DFT results

Al₄Ga₃InSb₄As₄ in P1, triclinic was studied in HSE06, where its InGa₃Al₄As₈–InGa₃Al₄Sb₈ mixing energy (C2 endmembers as reference) equals 35.19 meV/atom.

Within HSE06, InGa3Al4SbAs7 in P1 is found to have an InGa₃Al₄As₈–InGa₃Al₄Sb₈ mixing energy (C2 endmembers as reference) of 15.86 meV/atom.